First-principles data

- Li23Zr12N23 (space group P31m): hybrid DFT (HSE06) calculated Eg^SOC 1.60 eV
- Pb2Bi2Cu2O4TeSe (space group P4/nmm): hybrid DFT (HSE06) calculated Eg^dir 0.88 eV
- Na4Cu6Cd2As4S13(101) (space group I-42m): DFT (r2SCAN) (remark: may be polar) surface energy 0.38 J/m2
- Hf2GaAl (space group I41md): DFT (r2SCAN) E_form -0.50 eV atom⁻¹
- Ca2Pt(112) (space group Pnma): DFT (r2SCAN) surface energy 0.73 J/m2
- CaRhSi (space group Pnma): DFT (r2SCAN) mass per unit volume 5.28 g/cm3, E_compound − E_competing phases 56 meV atom⁻¹, cohesive energy of the solid 4.91 eV atom⁻¹, total density of states (TDOS) at EF 0.43 per eV per atom
- NaAlO2 (space group Cm): DFT (r2SCAN) EST (hole) 1.12 eV, single-particle level of the hole polaron measured from the VBM 2.37 eV
- Ta2Mn2Co3NiSb4 (space group C2): DFT (r2SCAN) total magnetic moment per atom 0.75 μB per atom